Simulation summary

compound; symmetry; system; theory; maximum local spin moment [μ_B]
rhombohedral SnMnCl6; R3, rhombohedral; +3% biaxial strain parallel to (0001), zero out-of-plane strain; HSE06; 4.558
monoclinic Eu2BO3Br; P2_1/c, monoclinic; -; PBE+U; 6.730